[DFT-HSE06] 4H-SiC, arsenic incorporated on the silicon sublattice complexed with oxygen incorporated on the carbon sublattice (As_Si–O_C) (remark: shallow levels aren't counted): q_max (most positive stable charge) = 3 e, lowest charge at which the defect is stable = 1 e